Simulation summary

[r2SCAN with HSE06 band edges] AgAlP2S6 in Fdd2, Se on S's site, site 16b at 0.02 0.24 0.5, in the growth that favours it most (remark: further charges may be stable): formation energy in the 0 charge state with the Fermi level at the valence band maximum = 0.04 eV